compound  space group  system  functional  remark  result
LiNbO3  R3c  cleavage on the (10-11) plane, LiNbO3 prototype, corrugated fracture plane with 0.60 Å of interlocking, O termination on both faces  r2SCAN meta-GGA  this cut was chosen for its relaxed work, and a flat one may break fewer bonds  bonds cut per unit area of the cleavage plane 32.1 per nm²
ZrO2  P42/nmc  cleavage on the (100) plane, tetragonal structure, cut between atomic planes 1.80 Å apart, with Zr and O outermost on both sides  r2SCAN meta-GGA  -  bonds cut per unit area of the cleavage plane 21.2 per nm²; longitudinal elastic constant normal to the plane 375 GPa